Calculated properties

Formula & Space group & System & Theory & Remark & Result \\
\hline
Hf$_2$RuTi & P4/mmm & under biaxial strain of -1.5% in the (001) plane & r²SCAN & - & atomic volume 18.0 Å³/atom \\
Nb$_5$Sn & Cmmm & - & PBEsol & - & formation energy per atom -0.12 eV per atom \\
CsGeIO$_6$ & P312 & - & LDA & - & CBM effective mass 0.62 m_e \\
Au$_3$C$_6$IrKN$_6$ & P312 & - & r²SCAN & - & DOS within ~0.4 eV of E$_F$ 0.237 states/eV per atom \\
Sc$_4$Se$_3$Ti & Cmmm & - & HSE06 & not the ground state & calculated band-gap energy 0.00 eV \\
Ir$_2$Pt$_3$ & R$\bar{3}$m & - & PET-OMat-S (machine-learned potential) & - & Voigt–Reuss–Hill shear modulus 91.14 GPa; VRH Young's modulus 245.5 GPa; c$_{11}$ 431.2 GPa; c$_{12}$ 208.3 GPa; c$_{13}$ 178.3 GPa; c$_{33}$ 414.5 GPa \\
Co$_2$Mg$_2$Sn & P4/mbm & - & HSE06 & doubtful: it relaxed to a cell whose proportions differ from the given one's by over 8% & atomic volume 18.2 Å³/atom \\
BiK$_4$Na$_2$Sb & P$\bar{6}$m2 & [1$\bar{1}$00] axis strained by -3.6%, remaining dimensions unchanged & GW (G0W0@HSE06) & - & calculated E$_g$ (direct) 0.908 eV \\
Ni$_7$Sn & Fm$\bar{3}$m & under 1.5 GPa pressure & PBEsol & - & atomic volume 11.4 Å³/atom \\
Au$_2$HfS$_2$Se & C2/m & - & r²SCANh & - & calculated band-gap energy 0.89 eV \\
Co$_2$Nb & P6$_3$/mmc & under biaxial strain of +1.6% in the (0001) plane & PBEsol & - & DOS within ~0.4 eV of E$_F$ 1.454 states/eV per atom; spin polarization near E$_F$ -8.17 %; maximum site-projected spin moment 0.906 Bohr magnetons; strain energy E$_s$ 7.647 meV atom⁻¹; average in-plane stress (tensile positive) 6.424 GPa \\
C$_3$H$_6$N$_8$O & P2$_1$/c & under 2 GPa pressure & r²SCAN+rVV10 & - & calculated band-gap energy 3.26 eV \\
Au$_4$V & C2/m & under biaxial strain of -2.4% in the (001) plane & r²SCAN & - & calculated band-gap energy 0.00 eV \\
C$_6$N$_4$ & P$\bar{4}$3m & - & OFR2 & - & calculated E$_g$ (direct) 4.274 eV \\
BaO$_5$SnZr & C2/c & - & N12-SX & - & calculated E$_g$ (direct) 4.337 eV; median photon energy hν for optical transitions 10.48 eV \\
Ag$_2$MnS$_4$Si & I$\bar{4}$2m & up-up-down magnetic order & r²SCAN & - & total magnetic moment per atom 0.21 μ_B/atom \\